Simulation summary

With r2SCAN, we obtain for W (tungsten) (No. 229) (sheared along [-1-11] on (112) with all other stress components relaxed to a constant 2 GPa hydrostatic tension, stress and strain in excess of their hydrostatic values) a distance between the W-W neighbours that the load stretches most (at 0% shear strain) of 3.174 Å, a distance between the W-W neighbours that the load stretches most (at 1.4% shear strain) of 3.194 Å, a distance between the W-W neighbours that the load stretches most (at 3.5% shear strain) of 3.225 Å, a distance between the W-W neighbours that the load stretches most (at 7% shear strain) of 3.282 Å, a distance between the W-W neighbours that the load stretches most (at 10.5% shear strain) of 3.342 Å and a distance between the W-W neighbours that the load stretches most (at 14% shear strain) of 3.404 Å.